GGA-PBEsol gives WRh2O6 (P4_2/mnm, no. 136) a ρ of 8.43 g/cm^3, a formation energy ΔEcp relative to the most competing phases of 29 meV per atom and a total density of states (TDOS) at EF of 0.14 per eV per atom. RPBE predicts that the (0001) surface of Ta2Mn3Ir (P63/mmc) (slab: large) has a sulfur adsorption energy calculated with the RPBE functional of -2.69 eV. r²SCAN gives TaRuO4 (Cmmm, no. 65) a ρ of 8.47 g/cm^3, a formation energy ΔEcp relative to the most competing phases of 114 meV per atom, a cohesive energy of 6.41 eV per atom and a total density of states (TDOS) at EF of 0.28 per eV per atom. r²SCAN predicts that InBa3Li3 (Cmcm, no. 63) (remark: the magnetic order is undecided) has a net magnetic moment μ of 0.07 μB per atom. r²SCAN predicts that Zn2TeS (Cm) has a net magnetic moment μ of 0.00 μB per atom. r²SCAN predicts that Mg3ZnO4 (Pm-3m) has a formation energy per atom of -2.62 eV per atom. r2SCAN+U+rVV10 gives CoCuO2(10-10) (P6_3/mmc, no. 194) (no spin) a surface energy of 1.67 J m-2. r2SCAN+rVV10 predicts that CdMgPbO4 (P4_122, no. 91) has a DOS effective mass of electrons mde of 0.22 m_0, a valence-band DOS effective mass of 3.99 m_0, a smallest vertical gap to the next band up among states near the conduction band edge of 1.85 eV, a smallest principal value of the conduction-band effective mass tensor of 0.23 m_0, a maximum directional electron effective mass of 0.24 m_0 and a magnitude of the exchange splitting of the conduction band edge of 0.00 eV.